{"compound": "(11-20)-oriented MgZnGa surface", "space_group": "P-6m2, hexagonal", "system": "6.5 Å thick", "method": "HSEsol", "E_vac − EF [eV]": 4.24}
{"compound": "Pd2B", "space_group": "Pnnm", "system": "(110) surface, 10.4 Å film", "method": "DFT (r2SCAN)", "E_vac − EF [eV]": 4.37}
{"compound": "La2NiPtO6", "space_group": "P21/c", "system": "(010) surface, 8.5 Å film", "method": "hybrid DFT (HSE06)", "remark": "doubtful", "E_vac − EF [eV]": 5.49}
{"compound": "Mg2InBi", "space_group": "Pmmn", "system": "(001) surface, 10.5 Å film", "method": "DFT-PBEsol", "E_vac − EF [eV]": 3.67}
{"compound": "(10-11)-oriented CoIn surface", "space_group": "P6/mmm, hexagonal", "system": "10.4 Å thick", "method": "DFT-PBEsol", "E_vac − EF [eV]": 4.24}
{"compound": "(101)-oriented Hf4AlP surface", "space_group": "P4/mcc, tetragonal", "system": "4.1 Å thick", "method": "MVS", "E_vac − EF [eV]": 3.78}
{"compound": "(100)-oriented V5W2Cr surface", "space_group": "I4/mmm, tetragonal", "system": "6.3 Å thick", "method": "DFT (r2SCAN)", "E_vac − EF [eV]": 4.92}
{"compound": "(101)-oriented Rb2OsCl4Br2 surface", "space_group": "I4/mmm, tetragonal", "system": "11.6 Å thick", "method": "DFT-PBEsol", "E_vac − EF [eV]": 5.01}